Simulation summary

- Cu4 Ga3 La2 Si1 [P-4m2, No. 115]: r2SCAN closest Cu–Ga contact distance 2.45 angstrom, closest Cu–Si contact distance 2.45 angstrom, closest La–Ga contact distance 3.25 angstrom
- hexagonal Laves phase MoBe2: r2SCAN minimum Be–Be interatomic distance 2.18 angstrom, closest Mo–Be contact distance 2.60 angstrom
- Cr1 Rh4 [I4/mmm, No. 139]: r2SCAN closest Cr–Rh contact distance 2.65 angstrom, minimum Rh–Rh interatomic distance 2.66 angstrom
- Ac1 Cd2 Na1 O4 [I4/mmm, No. 139]: r2SCAN closest Na–O contact distance 2.37 angstrom, closest Cd–O contact distance 2.44 angstrom, closest Ac–O contact distance 2.45 angstrom
- Al5 Cr1 Ru6 [Cmmm, No. 65]: r2SCAN closest Cr–Ru contact distance 2.54 angstrom, closest Ru–Al contact distance 2.55 angstrom
- Cu1 F7 Tc1 [C2/c, No. 15]: r2SCAN+U closest Tc–F contact distance 1.83 angstrom, closest Cu–F contact distance 1.86 angstrom
- YCoGa3Ge [I4mm]: r2SCAN closest Co–Ge contact distance 2.23 angstrom, closest Co–Ga contact distance 2.28 angstrom, closest Y–Ge contact distance 2.94 angstrom
- O6 Sr2 V1 Zr1 [P21/c, No. 14]: r2SCAN+U closest V–O contact distance 1.89 angstrom, closest Zr–O contact distance 2.06 angstrom, closest Sr–O contact distance 2.58 angstrom
- Ag1 Cl4 Mn1 Tl1 [P21/m, No. 11]: r2SCAN+U+rVV10 closest Mn–Cl contact distance 2.34 angstrom, closest Ag–Cl contact distance 2.55 angstrom, closest Tl–Cl contact distance 3.12 angstrom
- LiRaPO4 [P31c]: r2SCAN closest P–O contact distance 1.54 angstrom, closest Li–O contact distance 1.92 angstrom, closest Ra–O contact distance 2.85 angstrom
- Sc6HfZr2 [C2/m]: r2SCAN closest Sc–Zr contact distance 3.16 angstrom, closest Sc–Hf contact distance 3.18 angstrom
- Ag1 Cl6 Cu2 K2 [C2/m, No. 12]: r2SCAN+U+rVV10 closest Cu–Cl contact distance 2.19 angstrom, closest Ag–Cl contact distance 2.51 angstrom, closest K–Cl contact distance 3.11 angstrom
- Rb2CoMnCl6 [R-3m]: r2SCAN+U closest Co–Cl contact distance 2.46 angstrom, closest Mn–Cl contact distance 2.53 angstrom, closest Rb–Cl contact distance 3.52 angstrom
- Co1 Cr1 Zr1 [Amm2, No. 38]: r2SCAN minimum Co–Co interatomic distance 2.38 angstrom, minimum Cr–Cr interatomic distance 2.41 angstrom, closest Cr–Co contact distance 2.47 angstrom, closest Zr–Co contact distance 2.88 angstrom
- Ba1 Mg17 Y1 [R3m, No. 160]: r2SCAN minimum Mg–Mg interatomic distance 2.99 angstrom, closest Y–Mg contact distance 3.50 angstrom, closest Ba–Mg contact distance 3.70 angstrom
- ordered Mg0.5Zn0.5WN2 [P-3m1, No. 164]: r2SCAN closest W–N contact distance 2.12 angstrom, closest Mg–N contact distance 2.15 angstrom, closest Zn–N contact distance 2.18 angstrom
- Ca2 O6 Sr1 Te1 [R-3, No. 148]: r2SCAN closest Te–O contact distance 1.93 angstrom, closest Ca–O contact distance 2.32 angstrom, closest Sr–O contact distance 2.46 angstrom
- As8 Cu1 Pt3 [R-3, No. 148]: r2SCAN minimum As–As interatomic distance 2.41 angstrom, closest Cu–As contact distance 2.49 angstrom, closest Pt–As contact distance 2.50 angstrom
- Cs2 Np2 S5 [Cmce, No. 64]: r2SCAN+rVV10 closest Np–S contact distance 2.70 angstrom, closest Cs–S contact distance 3.45 angstrom
- Co2 O15 P5 [P2/c, No. 13]: r2SCAN+U closest P–O contact distance 1.47 angstrom, closest Co–O contact distance 1.94 angstrom
- C18H20CuN2O10S2 [P-1, No. 2]: r2SCAN+rVV10 closest Cu–O contact distance 1.92 angstrom
- Ag1 Ba2 Mg1 [Cmcm, No. 63]: r2SCAN closest Mg–Ag contact distance 2.87 angstrom, closest Ba–Ag contact distance 3.57 angstrom
- Ba1 Ge3 Sr1 [Cmmm, No. 65]: r2SCAN minimum Ge–Ge interatomic distance 2.52 angstrom, closest Sr–Ge contact distance 3.37 angstrom, closest Ba–Ge contact distance 3.39 angstrom
- Na1 O3 Os1 [R3, No. 146]: r2SCAN closest Os–O contact distance 1.75 angstrom, closest Na–O contact distance 2.37 angstrom
- Mo1 V8 [I4/mmm, No. 139]: r2SCAN minimum V–V interatomic distance 2.57 angstrom, closest V–Mo contact distance 2.62 angstrom
- Ce2 Np2 S7 [Imm2, No. 44]: r2SCAN closest Np–S contact distance 2.72 angstrom, closest Ce–S contact distance 2.76 angstrom
- ordered TlI0.4Cl0.6 [C2/m, No. 12]: r2SCAN+rVV10 closest Tl–Cl contact distance 3.05 angstrom, closest Tl–I contact distance 3.49 angstrom
- Ba2 In12 Pd7 [P-6, No. 174]: r2SCAN closest Pd–In contact distance 2.73 angstrom, closest Ba–In contact distance 3.48 angstrom, closest Ba–Pd contact distance 3.51 angstrom
- Ac2 Rb3 Te6 U1 [C2/m, No. 12]: r2SCAN+rVV10 closest U–Te contact distance 3.22 angstrom, closest Ac–Te contact distance 3.33 angstrom, closest Rb–Te contact distance 3.64 angstrom
- Br6 H1 Tc1 Tl1 [P1, No. 1]: r2SCAN+rVV10 closest H–Br contact distance 1.63 angstrom, closest Tc–Br contact distance 2.49 angstrom, closest Tl–Br contact distance 3.16 angstrom
- Ac1 In1 Se3 [C2/m, No. 12]: r2SCAN+rVV10 closest In–Se contact distance 2.55 angstrom, closest Ac–Se contact distance 3.17 angstrom
- F7 Li1 O3 V3 [P1, No. 1]: r2SCAN+U closest V–O contact distance 1.61 angstrom, closest V–F contact distance 1.81 angstrom, closest Li–F contact distance 1.83 angstrom